Co(2$\bar{1}$$\bar{1}$0) surface (P6$_3$/mmc), non-reconstructed, misoriented from (10$\bar{1}$0), terraces capped by a narrowly spaced plane pair, second most energetically favorable edge termination at the PBEsol level, its lowest-coordination site being Co with 5 nearest neighbors by RPBE on rescaled PBEsol geometries (remark: not checked against measurements) => work function 3.87 eV; vs lab value: Co (phase not stated): work function 5 eV (typical literature value)